formula	space group	method	remark	energy of mixing from CsH2PO4 and CsH2AsO4 in the P21/m structure [meV/atom]
Cs₂H₄AsPO₈	No. 6	PBEsol	doubtful: the cell and its end members may not have kept one structure	2.352